Task: estimate the GGA-PBEsol result for ZrSn2SiO8 [P3m1].
Answer: directionally averaged hole effective mass (harmonic mean) 3.411 m₀

Task: estimate the GGA-PBE result for a sheet of GeBiInTe4 (+1% biaxial strain in its plane) (remark: doubtful).
Answer: directionally averaged hole effective mass (harmonic mean) 0.365 m₀